DFT results

Compound	Symmetry	System	Functional	Remark	Result
NbN	-	(11-20) film, about 9 Å thick, with Ta for the outermost Nb	LDA	-	density of states within about 0.2 eV of the Fermi energy 0.575 states/eV per atom
tetragonal Ca$_{2}$Au$_{2}$Pb	P4/mbm, #127	-	r²SCAN	doubtful	density of states within about 0.2 eV of the Fermi energy 0.362 states/eV per atom
orthorhombic TiGaSb (1 0 0)	Fdd2, #43	thickness t = 5.3 Å	PBEsol	-	density of states within about 0.2 eV of the Fermi energy 0.785 states/eV per atom
hexagonal MoP (11-20)	-	thickness t = 8.0 Å	PBEsol	-	density of states within about 0.2 eV of the Fermi energy 0.921 states/eV per atom
orthorhombic TiNbSi$_{4}$ (0 1 0)	Amm2, #38	thickness t = 7.0 Å	LDA	-	density of states within about 0.2 eV of the Fermi energy 0.500 states/eV per atom
orthorhombic RuIrNiSi$_{6}$ (1 0 0)	Imm2, #44	thickness t = 5.8 Å	PBE	-	density of states within about 0.2 eV of the Fermi energy 0.301 states/eV per atom
Pt$_{3}$Zn	-	(111) slab, ~9 Å thick, outermost Zn replaced by Ga	PBEsol	-	density of states within about 0.2 eV of the Fermi energy 0.859 states/eV per atom
tetragonal KNi$_{2}$Se$_{2}$	I4/mmm, #139	-	BLYP	-	density of states within about 0.2 eV of the Fermi energy 1.386 states/eV per atom
VO$_{2}$(R)	-	(1 0 0) facet, thickness t = 11.5 Å	PBEsol+U	-	density of states within about 0.2 eV of the Fermi energy 0.197 states/eV per atom; spin polarization ratio near the Fermi energy 100 %; largest single-site spin moment (m$_{max}$) 1.405 Bohr magnetons
monoclinic MoReS$_{2}$Te$_{2}$	Cm, #8	-	PBE+D3(BJ)	-	density of states within about 0.2 eV of the Fermi energy 0.415 states/eV per atom
tetragonal LiAg	I4$_{1}$/amd, #141	-	PBEsol+D3	-	density of states within about 0.2 eV of the Fermi energy 0.333 states/eV per atom; mean Fermi speed 8.510 10⁵ m/s
cubic Co (1 1 0)	Fm-3m, #225	thickness t = 10.0 Å	PBE	-	density of states within about 0.2 eV of the Fermi energy 1.159 states/eV per atom; spin polarization ratio near the Fermi energy -75.94 %; largest single-site spin moment (m$_{max}$) 1.835 Bohr magnetons
cubic RhAl$_{3}$	Pm-3m, #221	-	rSCAN	-	density of states within about 0.2 eV of the Fermi energy 0.284 states/eV per atom
MnP-type NiGe (1 0 0)	-	thickness t = 5.3 Å	r²SCAN	doubtful	density of states within about 0.2 eV of the Fermi energy 0.456 states/eV per atom
L11 PtPd (11-20)	R-3m, #166	thickness t = 9.6 Å	revPBE	-	density of states within about 0.2 eV of the Fermi energy 1.835 states/eV per atom
ZrNiSi2	Pmn21	-	PBE	-	density of states within about 0.2 eV of the Fermi energy 0.283 states/eV per atom